DFT results

r2SCAN run on Co2O6PdRh (R3, no. 146), R3-ordered, unlike-pair fraction 50% finished: calculated band gap = 0.00 eV
RPA@r2SCAN run on ordered W0.5Mo0.5S2 (Pmma, no. 51) finished: E_rel (reference: P-6m2 ordering, 0% unlike pairs) = -0.126 meV per atom
r2SCAN run on CoGe2NiSi2Zr4 (Cm, no. 8) finished: average volume per atom = 16.3 Å3/atom
PET-OMat-S (machine-learned potential) run on Ni3FePt4 (P4/mmm) (remark: without LO-TO splitting) finished: top zone-centre optical mode = 244 cm^-1